Calculated properties

When a Sb atom (in C4H12N2Sb; bonded to 2 N, and to O of the surface) of the adsorbed product of the step O-H* + Sb(NMe2)3 → O-Sb(NMe2)2* + HNMe2 on hydroxylated m-HfO2(-111) slab with 2.3 singly coordinated and 2.3 bridge-bonded OH groups per nm² of surface (surface concentration Γ = 0.76 nm⁻²) is calculated with PBEsol ΔSCF on r2SCAN+rVV10 geometries (remark: its lab check passed, but had no case like this; its calibration, in a metal, may not carry over; the product may have lower forms; less sure, as electrons probably drifted into a level that the hole pulls down), the binding energy E_b of the antimony 3d5/2 level with respect to the vacuum level of the surface without adsorbates (calibrated to one measured line) is 535.19 eV.
When hexagonal wurtzite Al0.75Sc0.25N with compensating cation and N vacancies at sublattice site fractions of 2.08% and 2.08% respectively (zero pressure, single Al35Sc12N47 SQS realization, uniform (no nucleation or domain walls) switching through the layered hexagonal structure) is calculated with HSE06 on r2SCAN+rVV10 geometries, the theoretical band-gap energy (at the transition state) is 2.3 eV.
We ran HSE06 ΔSCF on r2SCAN+rVV10 geometries on a surface Si atom (bonded to H and 3 Si; 1.1 Å below the adsorbate-free surface's top heavy atom) beside reacted HBr (split into Br (on Si) and H (on Si)) on clean Si(111) 2×2, adatom/rest-atom reconstructed (surface concentration Γ = 0.65 nm⁻²) (remark: its lab check passed, but had no case like this; the real surface's full reconstruction is left out; other products may be lower) and found that its binding energy E_b of the silicon 2p3/2 level with respect to the vacuum level of the surface without adsorbates (calibrated to one measured line) is 104.32 eV and its Si 2p3/2 BE shift from the substrate signal is 0.22 eV.
When interstitial W in Al2SbAs (P-4m2) (an ordered alloy) is calculated with r2SCAN+rVV10 with HSE06 band edges (remark: a lower state may be missing; such peaks were too low in GaN), the free-to-bound emission peak (radiative hole capture, initial q = 0) is 0.80 eV.
We ran HSE06 on r2SCAN geometries on a Zn atom (bonded to 4 O; 3.82 Å from the defect) at two interstitial H from a split H2 (charge 0; as one H on metal and a hydroxyl; the metals nearest to either H are Zn at 1.7 Å, In at 2.1 Å, Zn at 2.5 Å, Zn at 2.5 Å and In at 2.7 Å) in amorphous InGaZnO4 (cooled at 270 K/ps) (remark: such values missed their lab check; a learned potential made the glass) and found that its ⁶⁷Zn quadrupole coupling C_Q (eQV_zz/h) is 23.1 MHz.
When a surface Ti atom (bonded to 8 Si, and to C of the adsorbate; 0.1 Å below the adsorbate-free surface's top heavy atom; one of 2 alike) beside reacted CF2 (split into CF (on Si and Ti) and F (on Ti)) on bare (001) surface of C54-TiSi2 (surface concentration Γ = 0.64 nm⁻²) is calculated with RPBE ΔSCF on r2SCAN+rVV10 geometries (remark: its lab check passed, but had no case like this; the thin slab distorts; the surface is metastable, as it has a lower form; other products may be lower), the Ti 2p3/2 BE shift from the substrate signal is 0.40 eV.
When the removal of one surface atom as GaCl3(g) on GaN(10-10) whose top Ga and N atoms carry one NH2 and one H respectively, after adsorbing 8.1 HCl per nm² (surface area of 0.99 nm² per cell) is calculated with HSE06//r2SCAN+rVV10 (remark: not checked against measurements; an upper bound), the removal energy at the easiest site found, with any ligands taken from the surface is 3.01 eV.
We ran RPBE//r2SCAN+rVV10 on the reaction Cl(g) + H* → HCl(g) (abstraction by a radical) at a surface C atom on hydrogen-terminated 4H-SiC(000-1) surface (in-plane supercell area of 0.98 nm²) (remark: not checked against measurements; a state is metallic, and so sensitive to the k-mesh; the surface has already gained unpaired spins) and found that its adsorption energy prior to reaction (negative values indicate binding) is -0.97 eV.
When an Al atom (bonded to 3 N at 1.90 to 1.99 Å and 1 Ga at 2.72 Å; 1.8 Å from the defect's centre; 3.7 Å into the Al0.25Ga0.75N from the interface at the Ga face (0001) of Al0.25Ga0.75N) at an N vacancy (charge -1; 4.0 Å into the Al0.25Ga0.75N from the interface at the Ga face (0001) of Al0.25Ga0.75N) in a stack of (0001) Al0.25Ga0.75N capped with Al2O3 is calculated with HSE06 ΔSCF (remark: atoms' shifts narrowly missed their lab check; one small model of the interface; the glass has partly ordered; the frozen core made Al's shifts 12% off in test molecules), the ΔBE (Al 2p, same atom, with defect minus without) is -0.58 eV.
When an O atom (bonded to 1 Ga and 3 Zn; 3.04 Å from the defect) at interstitial H (charge -1; as a hydroxyl; nearest metals Zn at 2.5 Å, Ga at 2.5 Å, Zn at 2.5 Å, Ga at 2.7 Å and Zn at 3.0 Å) in a-InGaZnO (In:Ga:Zn = 1:3:6) is calculated with DFT-r2SCAN (remark: such values missed their lab check; a learned potential made the glass; metals trap two of the electrons, and in HSE06 such forms are almost never as stable as charge +1; includes a lasting rearrangement of the glass), the electric quadrupole coupling constant C_Q of the O-17 nucleus is -1.60 MHz and the η_Q is 0.64.
We ran optB86b-vdW on r2SCAN geometries on a substitutional vanadium impurity at the W site in WSi2 (I4/mmm) (chemical potentials bounded by the elemental phases or spontaneous vacancy formation, competing compounds not considered) (remark: not checked against measurements; may not be converged with the cell's size) and found that its dissolution energy of V from bulk V (W-rich) is -0.47 eV and its dissolution energy of V from bulk V (Si-rich) is -1.39 eV.
We ran r2SCAN+rVV10 on perovskite KTaO3 with 6 Nb for Ta in 8 formula units (one quasi-random cell, stress-free, space group Cm, pseudocubic axes a ≤ b ≤ c) (remark: this method missed its lab check; the cell is polar, so this may be a frozen ferroelectric's response; one mode may be slightly unstable; the soft mode is very sensitive to the pseudopotentials) and found that its soft-mode frequency along the a axis is 160 cm^-1, its ω_soft (E ∥ b) is 160 cm^-1, its c-axis soft-mode frequency is 75 cm^-1, its a-axis soft-mode contribution normalized to the a-axis ionic dielectric constant is 0.32, its soft-mode dielectric strength normalised to the sum over all polar phonons (E ∥ b) is 0.32 and its soft-mode fraction of the ionic dielectric tensor component ε_ion,cc is 0.20.
We ran harmonic transition-state theory on optB88-vdW//rev-vdW-DF2 on the reaction CH2CH2I* + O* → CH2ICH* + OH* on W(110) (remark: the same calculation in rev-vdW-DF2 missed its lab check on barriers; the path's real top is probably higher; only an estimate, as no saddle converged) and found that its log10 of the forward rate constant in site⁻¹ s⁻¹ at 200 °C and unit coverages is 2.5, its log10 of the forward rate constant in site⁻¹ s⁻¹ at 300 °C and unit coverages is 4.5 and its log10 of the forward rate constant in site⁻¹ s⁻¹ at 400 °C and unit coverages is 5.9.
When the etch step *TaBr4 + *Br → TaBr5(g) (the Ta is an adatom, and takes Br from the terrace) on Ta(110) at a terrace loading of 0.8 Br/nm² (surface area of 1.23 nm² per cell) is calculated with RPBE//r2SCAN+rVV10 (remark: not checked against measurements), the reaction energy to the separated products is 3.96 eV.
When NH2 adsorbed on Ir(100) is calculated with RPBE//rev-vdW-DF2 (remark: the same calculation in rev-vdW-DF2 missed its lab check), the formation energy ΔE_f with respect to gaseous NH3 and H2 is -0.54 eV.
When a substitutional Zn impurity at the Al site adjacent to the N vacancy in wurtzite AlN (spin magnetic moments of 1 and 0 μB in charge states -1 and -2, respectively) is calculated with DD-r2SCAN (remark: a lower electronic state was found; such values missed their lab check), the emission linewidth at 0 K for hole capture by the -2 charge state is 0.53 eV.